Q: What does r²SCAN with HSE06's shift give for amorphous Si69Sr31 oxynitride with 60% N (remark: a learned potential made the glass)?
A: The calculated Eg (Tauc) is 4.584 eV and the index of refraction at 633 nm is 1.872.

Q: What does r²SCAN+rVV10 give for amorphous Ge41Si25Se29S5 (remark: a learned potential made the glass)?
A: The average Born effective charge of Ge is 0.74 e, the average Born effective charge of S is -1.95 e, the average Born effective charge of Se is -1.83 e and the average Born effective charge of Si is 1.26 e.